DFT results

compound	system	method	remark	result
C on O's site with added H near the interface of amorphous HfO2 on amorphous InGaZnO4	1.0 Å into the amorphous InGaZnO4 from interface 2	HSE06 hybrid DFT	one site in one model; shallow levels aren't counted; the passivant doesn't stay bonded at the defect; includes a wider rearrangement of the stack	stable charge with the Fermi level at the VBM of amorphous InGaZnO4 7 e; stable charge with the Fermi level at the CBM of amorphous InGaZnO4 5 e
O-deficient site (V_O) with added N close to the a-Al₂O₃/a-InGaZnO₄ interface	z = 5.1 Å into amorphous Al₂O₃, with z = 0 at interface 2	HSE06 hybrid DFT	one site in one model; shallow levels aren't counted; the defect moves or rebonds away from this site; a nearby site is lower; a lower state of another sort isn't counted; includes a wider rearrangement of the stack; a more oxidized form may be more stable	stable charge with the Fermi level at the VBM of amorphous InGaZnO4 5 e